Formula, Space group, System, Method, Bulk modulus K [GPa]
CsCl-type YAu, -, on the lattice of YZn, DFT-PBEsol, 107
InGaN2, R-3m, -, MACE-MPA-0 (machine-learned potential), 185
MgZnO2, P-6m2, -, DFT-PBE, 139
Hf2ZrCN2, Imm2, -, PET-OMAD-S (machine-learned potential), 242